Formula, System, Theory, Remark, Result
hydrogen interstitial (H_i) in amorphous In-Zn oxide with In:Zn = 2:1, "q = +1, O–H group with O–In = 2.11, 2.28 Å and H···O = 1.71 Å to the next O", r2SCAN, a learned potential made the glass; this method's wavenumbers just missed their lab check, O-H stretching mode frequency (harmonic) 3124 1/cm; O–H distance 0.994 angstrom; Bader atomic charge of H 0.61 e
clean W(110), "reaction [S]* + Hf(NMe2)4 → NMe2* + [S]Hf(NMe2)3* (Hf(NMe2)4 = tetrakis(dimethylamido)hafnium) at a full inhibitor layer of butanethiol (bound by BuSH → C4H9* + S* + ½ H2; 2.7 per nm²), 1.48 nm² supercell, gas pressure 10 Pa", transition-state theory on r2SCAN+rVV10, "not checked against measurements; from a constrained structure, not a true saddle; with estimated vibrations", "log10 of the pre-exponential factor for the reaction from the adsorbed state in s⁻¹ at 250 °C 8.5; log10 k_fwd (k_fwd in s⁻¹, adsorbed reactant) at 250 °C -1.6"
"polar orthorhombic (Pca21) HfO2 with Al on 6.25% of the cation sites, Si on 3.12% of the cation sites and compensating vacancies on 1.56% of the O sites", "stress-free, one quasi-random Hf29Al2SiO63 cell, uniform polarization reversal through the tetragonal structure", HSE06 on r2SCAN+rVV10 geometries, not checked against measurements; the tetragonal structure is distorted, polarization reversal barrier 62.0 meV per formula unit
"methylated amorphous SiO2 (a model of SiOCH), with 2.8 Si-CH3 and 1.4 OH per nm²", "reaction O-H* + RuCp2 → O-Ru(C5H5)* + CpH (RuCp2 = bis(cyclopentadienyl)ruthenium) at a full inhibitor layer of butylphosphonic acid (bound by BuPO3H2 + OH* → PC4H10O3* + H2O; 0.7 per nm²), 1.45 nm² cell, gas at 10 Pa", transition-state theory on ωB97M-V//r2SCAN+rVV10, not checked against measurements; one patch of a glass that a learned potential made; the slab may have a lower form; with estimated vibrations, "log10 k_fwd (k_fwd in s⁻¹, adsorbed reactant) at 250 °C -15.1"
reaction intermediate for cleavage of the Si–O bond in Si(OH)F2-OSiH3 (SiO2 cluster model) by HCl in aqueous solution, "3 further explicit waters, etchant at 1 mol/L, its parts already together, associative path; at this point: adduct", ωB97M-V/SMD//B3LYP-D4, -, WBI(Si–O_leaving) 0.72; IAO charge on the central Si atom 1.90 e; leaving-oxygen IAO charge -1.02 e; WBI of the newly formed Si–Cl bond 0.45
c-elemental silicon, "As at an interstitial site, in the q = +1 charge state", HSE06, "from a small supercell, whose images affect the defect strongly", separation between arsenic and its 5th closest neighboring silicon atom 2.96 angstrom; bond-stretching force constant k between As and its 5th closest Si atom 1.1 eV/Å²; As–Si distance (6th to 7th nearest Si atoms) 3.09 angstrom; radial spring constant between arsenic and the 6th to 7th closest silicon atoms 1.0 eV/Å²
tetragonal (P42/nmc) Hf0.5Zr0.5O2 with B on 6.25% of the cation sites and compensating vacancies on 1.56% of the O sites, "stress-free, one quasi-random Hf15Zr15B2O63 cell", r2SCAN, "the same calculation in r2SCAN+rVV10 missed its lab check; the tetragonal cell is distorted, and is tetragonal only on average", "energy difference from the polar Pca2_1 phase, E − E(Pca2_1) -6.3 meV per formula unit"
amorphous WO3 with 4.1 OH/nm² (model of the native oxide on W), "reaction O-H* + MoO2Cl2 → O-MoOCl2(OH)*, 1.46 nm² surface unit cell", ωB97M-V//r2SCAN+rVV10, not checked against measurements; one patch of a glass that a learned potential made, reaction energy from the separated reactants to the adsorbed products -0.69 eV
the gas-phase dissociation PtF → Pt + F, -, r2SCAN-D4//ωB97X-D3(BJ), not checked against measurements; a ground state's spin is unsure, D_0 3.61 eV
the gas-phase dissociative electron attachment e⁻ + SnCl(OEt) → Sn(OEt) + Cl⁻, -, CCSD(T)//ωB97X-D3(BJ), not checked against measurements, reaction threshold energy from thermochemistry at 0 K 0.64 eV
gas-phase dissociative ionization e⁻ + iPrOH → CH3CHOH⁺ + CH3 + 2 e⁻, parent molecule: isopropanol, B2GP-PLYP-D3(BJ)//ωB97X-D3(BJ), this method's mean absolute error is over its lab check's limit, reaction threshold energy from thermochemistry at 0 K 10.24 eV
amorphous In-Ga-Zn oxide (In:Ga:Zn = 5:1:3), "O atom (bonded to 4 In; to 3 In and 1 Zn without the defect; 2.59 Å from the defect) at an O vacancy holding two H (charge 0; as two H on metals; the missing O was bonded to 3 In and 1 Zn; nearest metals In at 2.0 Å, In at 2.5 Å, Zn at 2.5 Å, In at 2.7 Å and In at 2.8 Å)", HSE06 on r2SCAN geometries, such values missed their lab check; a learned potential made the glass; includes a lasting rearrangement of the glass, ¹⁷O NMR quadrupolar coupling parameter C_Q 4.13 MHz